Calculated properties

We ran r2SCAN on BaMgTl (P4/nmm) and found that its per-atom electron population of the occupied Ba(5p) states is 6.0, its band center ε_5p − E_F of occupied Ba states is -14.16 eV, its per-atom electron population of the occupied Tl(6s) states is 1.7, its band center ε_6s − E_F of occupied Tl states is -6.55 eV, its per-atom electron population of the occupied Tl(6p) states is 3.5 and its band center ε_6p − E_F of occupied Tl states is -1.19 eV.
When CaCu4Zn (F-43m, #216) is calculated with r2SCAN, the per-atom electron population of the occupied Cu(3d) states is 9.8, the band center ε_3d − E_F of occupied Cu states is -3.08 eV, the per-atom electron population of the occupied Zn(3d) states is 10 and the band center ε_3d − E_F of occupied Zn states is -7.38 eV.
We ran r2SCAN on BaGeIrZn2 (P4/mmm, #123) and found that its per-atom electron population of the occupied Ge(4s) states is 1.6, its band center ε_4s − E_F of occupied Ge states is -9.23 eV, its per-atom electron population of the occupied Ge(4p) states is 3.4 and its band center ε_4p − E_F of occupied Ge states is -3.34 eV.
We ran r2SCAN+rVV10 on BiSb2Te6Tl3 (C2/m, #12) and found that its per-atom electron population of the occupied Tl(6s) states is 1.9, its band center ε_6s − E_VBM of occupied Tl states is -5.32 eV, its per-atom electron population of the occupied Tl(6p) states is 1.2, its per-atom electron population of the occupied Bi(6s) states is 2.0, its band center ε_6s − E_VBM of occupied Bi states is -11.15 eV and its per-atom electron population of the occupied Bi(6p) states is 2.6.